Computed values

Within optB88-vdW, v_C^{0} (next to 6 V) in niobium vanadium carbide NbVC (space group P3m1, no. 156) (36-site supercell) is found to have a near-Fermi-level density of states (DOS, window half-width ≈ 0.4 eV) of 0.733 states/eV per atom.

Within DFT (PBEsol), Ru_Fe (site 1 of 4) in Fe7Pt6Pd intermetallic (space group P4/mmm, no. 123) (Ru doping level: 14.3%) is found to have a near-Fermi-level density of states (DOS, window half-width ≈ 0.4 eV) of 0.891 states/eV per atom, a DOS spin polarization near E_F of -26.86 %, a net spin magnetisation per cell of 18.91 Bohr magnetons and a maximum site-projected spin moment of 2.934 Bohr magnetons.

A neutral Zr interstitial in Zr3V2Ge3 (space group P63/mcm) (32-atom cell) was studied in r2SCAN+D3(BJ)-ATM, where its near-Fermi-level density of states (DOS, window half-width ≈ 0.4 eV) equals 0.562 states/eV per atom.

Cr_Mn in Heusler MnRu2Sb (1 out of 8) was studied in vdW-DF-cx, where its near-Fermi-level density of states (DOS, window half-width ≈ 0.4 eV) equals 0.545 states/eV per atom, its DOS spin polarization near E_F equals 88.99 %, its net spin magnetisation per cell equals 31.08 Bohr magnetons and its maximum site-projected spin moment equals 3.459 Bohr magnetons.